Simulation summary

## anatase TiO2 (I4_1/amd), Ni_Ti center, charge +1, spin 1/2, about Cs symmetry, nucleus: Ti with 6 O at 1.81 to 2.17 Å, 2.17 Å from the atom with the most spin
HSE06 hybrid DFT results
remark: hardly checked against measurements for such a metal; a lower, rearranged state exists
smallest-magnitude principal value of the ⁴⁷Ti hyperfine tensor: 2.03 MHz
⁴⁷Ti hyperfine matrix eigenvalue with the second-largest absolute value: 2.15 MHz
largest-magnitude principal value of the ⁴⁷Ti hyperfine tensor: 2.54 MHz
core correction A1c to the isotropic ⁴⁷Ti HFCC: -0.73 MHz